Computed values

r²SCAN molecular dynamics predicts that the recoil ejection of O from the surface of bare bixbyite In2O3(111) (7.58 eV primary knock-on atom O, 1.36 Å deeper than the outermost atom, 4 O–In bonds to the slab, directed along the normal toward vacuum, 1.78 nm² cell, 0 K, one simulation) has a rise of the O (at 64.09 fs) of 3.54 Å and a rise of the O (at 81.71 fs) of 4.00 Å.